Computed values

Formula	Space group	Functional	Remark	Formation enthalpy [eV atom⁻¹]	observed
Al2AsIn2N3	No. 156	rev-vdW-DF2	doubtful: it includes the strain energy of another functional's geometry	-0.51	-
GeS2 (germanium disulphide)	No. 4	r2SCAN	-	-0.31	GeS2 (phase not stated): formation enthalpy -125.4 kJ/mol (298 K)
Cd3PbSe2Te2	No. 8	LDA	-	-0.37	-
Mo4S5Se3	No. 156	HSE06+D3(BJ)	-	-0.95	-
MnCo5Pt2	I4/mmm	r2SCAN	-	-0.18	-
La2Ru2GeSi	P4mm	optB88-vdW	-	-0.69	-
GaPSe4	P-42c	PBEsol+D3(BJ)	doubtful: it relaxed to a cell whose proportions differ from the given one's by over 8%	-0.19	-
Ca2PdZn2	Immm	HSE06	-	-0.48	-
SSc2Se	No. 194	PBEsol	-	-1.92	-
NbSi	No. 221	WC	doubtful: it includes the strain energy of another functional's geometry	-0.25	-
Ge2H3LiO5	No. 1	r2SCAN+D3(BJ)	doubtful: it includes the strain energy of another functional's geometry	-1.30	-
RhTi	No. 65	LDA	doubtful: it includes the strain energy of another functional's geometry	-0.78	RhTi (phase not stated): formation enthalpy -143 kJ/mol (calorimetry at 1400 K, high-temperature mixing calorimetry)